Calculated properties

Compound & Symmetry & System & Functional & Remark & Result \\
\hline
WGe & #129 & - & MACE-MPA-0 (machine-learned potential) & - & bulk elastic modulus 212 GPa \\
GaAgMg$_{2}$SeO$_{3}$ & #8 & - & SevenNet-0 (machine-learned potential) & - & E$_{f}$ -1.6 eV per atom \\
Ga$_{2}$CoMgCa & #123 & - & LDA & doubtful: the smearing may have much effect on the result & magnetization M 0.0 Bohr magnetons per atom \\
CoIrCeSi$_{2}$ & #22 & - & N12 & - & DOS within ~0.4 eV of E$_{F}$ 1.542 states/eV per atom; spin polarisation of the electronic states near the Fermi level 36.60 %; maximum atom-resolved spin moment 0.574 μB \\
W$_{4}$HfTa & #12 & - & GGA-PBEsol & - & mean atomic volume 17 Å³/atom \\
ordered LaP$_{0.25}$Sb$_{0.25}$As$_{0.5}$ & #65 & under biaxial strain of -2.25% in the (001) plane & GGA-PBEsol & - & calculated band gap 0.0 eV \\
HfAc$_{2}$N$_{2}$S$_{2}$ & #139 & +3% strain along [001], no Poisson relaxation & DD-r2SCANH & - & calculated band gap 2.2 eV \\
TaZrRuN$_{2}$ & #160 & - & RPA@PBEsol & doubtful: it includes the strain energy of another functional's geometry & E$_{f}$ -0.7 eV per atom \\
Ni$_{3}$Pt$_{4}$Pd & #139 & under biaxial strain of +1% in the (110) plane & PET-OMat-S (machine-learned potential) & - & strain energy per atom 2.818 meV per atom; average in-plane stress (tensile positive) 3.219 GPa \\
WAg$_{4}$O$_{5}$ & #87 & under biaxial strain of +1% in the (001) plane & PET-OMat-S (machine-learned potential) & - & mean atomic volume 15 Å³/atom \\
4BS (Pb$_{5}$SO$_{8}$) & - & under biaxial strain of -1% in the (001) plane & HSE & - & calculated band gap 3.3 eV \\
ZnMg$_{2}$O$_{3}$ & #164 & - & r²SCAN & - & calculated band gap 3.8 eV \\